Calculated properties

Cd$_{2}$Mg$_{5}$Te$_{7}$ (space group R3m) by DFT-PBEsol -> volume per atom 33.6 Å^3/atom
AuAlTe$_{2}$ (space group I$\bar{4}$2d) by optB86b-vdW -> minimum optical phonon frequency ω$_{min}$ at the Γ point (imaginary modes negative) 13.88 cm⁻¹
MoAs2 (space group C2/m), started as C2 by DFT-PBEsol -> N(E) within ~0.2 eV of E$_{F}$ 0.349 states/eV per atom, Hill-averaged shear modulus G$_{H}$ 95.51 GPa, polycrystalline Young's modulus (Hill) 238.0 GPa, total-energy difference E − E_C2/m 0.00 meV/atom, VRH Poisson's ratio 0.246, polycrystalline longitudinal elastic wave velocity v$_{l}$ 5.883 km/s
RbCdYCl$_{6}$ (space group P312) by r²SCAN0 -> computed E$_{g}$ 6.80 eV